r2SCAN meta-GGA predicts that the GaIn$_4$Ti$_5$ (111) surface (space group P4/mmm) has a work function of 4.01 eV.

r2SCAN meta-GGA gives the GaNb$_3$Si (201) surface (space group Cmmm) a work function of 4.38 eV.

r2SCAN meta-GGA predicts that the AgMg$_4$Rh$_3$ (01-18) surface (space group R-3m) has a work function of 4.15 eV.

r2SCAN meta-GGA predicts that the Fe$_8$Pt (310) surface (space group I4/mmm) has a work function of 4.08 eV.

r2SCAN meta-GGA predicts that the A15 Nb$_3$Pt (111) surface has a work function of 3.86 eV.

r2SCAN meta-GGA predicts that the L21 Co$_2$GaTa (110) surface has a work function of 4.60 eV.

r2SCAN meta-GGA gives the (210) surface of FeNiSi (space group Pnma) a work function of 4.89 eV.

r2SCAN meta-GGA predicts that the LaMg$_2$Ni$_9$ (01-15) surface (space group R-3m) has a work function of 3.67 eV.

r2SCAN meta-GGA predicts that the CoGaMg (011) surface (space group Cmcm) has a work function of 3.74 eV.

r2SCAN meta-GGA gives the Fe$_7$Mn$_2$ (10-13) surface (space group P-3m1) a work function of 4.54 eV.

r2SCAN meta-GGA predicts that the Mn$_3$Sn (110) surface (space group Fm-3m) has a work function of 4.38 eV.

r2SCAN meta-GGA gives the IrSiZr (101) surface (space group Pnma) a work function of 3.67 eV.

r2SCAN meta-GGA predicts that the HfN$_6$Ta$_3$ (101) surface (space group P2$_1$/m) has a work function of 4.98 eV.

r2SCAN meta-GGA gives the (310) surface of A15 Mo3Si (space group Pm-3n) a work function of 4.35 eV.

r2SCAN meta-GGA gives the (110) surface of Ru5ZnSi4 (space group P4/mmm) a work function of 4.85 eV.

r2SCAN meta-GGA gives the (111) surface of Ba3LaH8 (space group Pm-3m) a work function of 2.26 eV.

r²SCAN+rVV10 gives the CuTe$_2$Zn (110) surface (space group I-42d) a work function of 5.47 eV.

r2SCAN meta-GGA predicts that the Cr$_2$N$_6$Th$_3$ (107) surface (space group I4/mmm) has a work function of 3.24 eV.

r2SCAN meta-GGA predicts that the vanadium aluminium carbide MAX phase (10-10) surface (space group P6$_3$/mmc) has a work function of 4.31 eV.

r2SCAN meta-GGA predicts that the Fe$_5$Ir$_7$ (201) surface (space group Cmmm) has a work function of 5.22 eV.

r2SCAN meta-GGA gives the Cu$_3$Mg$_2$Rh (02-21) surface (space group R-3m) a work function of 4.07 eV.

r2SCAN meta-GGA gives the As$_3$W$_2$ (100) surface (space group C2/m) a work function of 5.22 eV.

r²SCAN+rVV10 predicts that the AuPSr (10-12) surface (space group P6$_3$/mmc) has a work function of 3.11 eV.

r2SCAN meta-GGA predicts that the AsCuGeHf (110) surface (space group P4/nmm) has a work function of 4.27 eV.

r2SCAN meta-GGA gives the CoLa$_3$Si$_2$ (201) surface (space group Pnma) a work function of 2.88 eV.

r2SCAN meta-GGA predicts that the (211) surface of YNi4As2 (space group P42/mnm) (no spin) has a work function of 4.21 eV.

r2SCAN meta-GGA predicts that the AlMn$_2$ (107) surface (space group I4/mmm) has a work function of 4.08 eV.

r2SCAN meta-GGA gives the Au$_4$MgPd$_4$ (211) surface (space group I4/mmm) a work function of 4.74 eV.

r2SCAN meta-GGA predicts that the P$_3$Ti$_5$ (11-22) surface (space group P6$_3$/mcm) has a work function of 3.74 eV.

r2SCAN meta-GGA predicts that the B$_2$GdNi$_2$ (021) surface (space group C2/c) has a work function of 3.90 eV.

r2SCAN meta-GGA gives the TiAl3-type Ni$_3$Ta (111) surface (no spin) a work function of 4.48 eV.

r2SCAN meta-GGA predicts that the Ni$_4$Sr$_3$Zn$_4$ (411) surface (space group Immm) (no spin) has a work function of 2.41 eV.